Computed values

Compound  Space group  System  Functional  Remark  Result  lab value
Nb2RuTe4  -  (110) surface slab, ~11 Å thick, indexed on the ordered crystal's axes, outermost Te replaced by Se  SCAN+rVV10  -  work function 4.75 eV  -
V3Co7  C2/m  Cr_V (next to 12 Co), on 1 of 9 sublattice sites  HSE06  -  density of states within about 0.4 eV of the Fermi level 0.457 states/eV per atom  -
Na4Se3S  P3m1  -  HSE06  -  calculated band gap 1.67 eV  -
CsSrF3  Pm-3m  S substituting for F, 1 in 21  PBEsol  -  net spin moment of the cell 1 μB  -
Ni2AuIn  I-4m2  -  LDA  -  density of states within about 0.2 eV of the Fermi level 0.615 states/eV per atom; mean Fermi velocity 4.560 10⁵ m/s  -
NbRh3In2  P4/mmm  -  MACE-MPA-0 (machine-learned potential)  -  shear modulus (Hill average) 61.22 GPa; Young's modulus (Hill average) 161.9 GPa; elastic constant C11 228.2 GPa; elastic constant C12 87.74 GPa; elastic constant C13 132.1 GPa; elastic constant C33 211.0 GPa  -
Cs4RhO4  C2/m  (0 1 0) surface plane, 6.6 Å thick  PBEsol  -  largest spin moment on one atom 1.317 μB  -
NbW2Ge2Si4  Fmm2  Hf_Nb, on 1 of 4 sublattice sites  HSE06  -  density of states within about 0.4 eV of the Fermi level 0.169 states/eV per atom  -
AgAuIn2O4  P2/m  -  PBEsol  -  calculated band gap 0.32 eV  -
V3C2  Cmcm  (010) surface, 9.3 Å film  PET-OMat-S (machine-learned potential)  -  surface energy 3.49 J/m²  -
ordered AlP0.75As0.25  Amm2  V_P^{0} (site 1 of 4), 32-atom supercell, referenced to the pure elements  r²SCAN+D4  doubtful: it includes the strain energy of another functional's geometry  formation energy 4.86 eV  -
Hg2SeTe  I-42d  (110) surface, 9.0 Å film  rSCAN  -  electron affinity 4.49 eV  -
WAl5  P6322  Lu_W, on 1 of 8 sublattice sites  LAK  doubtful: it includes the strain energy of another functional's geometry  substitution energy 1.25 eV  -
L12 Ni3Sn  -  Cr_Sn, on 1 of 8 sublattice sites  r²SCAN  -  density of states within about 0.4 eV of the Fermi level 0.855 states/eV per atom; largest spin moment on one atom 2.564 μB  -
ZrSc7Si  Fmm2  -  MACE-MPA-0 (machine-learned potential)  -  transverse speed of sound in a polycrystal 3.046 km/s; elastic Debye temperature 359.1 K  -
geikielite (MgTiO3)  R-3  As substituting for Ti, 1 in 8  HSE12s  -  calculated widest gap near the Fermi level 3.306 eV; calculated gap between filled and empty levels 1.350 eV; net spin moment of the cell 1 μB; largest spin moment on one atom 0.287 μB  undoped MgTiO3 (R-3): band gap 3.7 eV (298 K)